Calculated properties

r2SCAN+rVV10 gives an ultrathin sheet of InSbSe in No. 8 (1 layer) (remark: doubtful: it includes the strain energy of another functional's geometry) a formation energy of -0.33 eV per atom.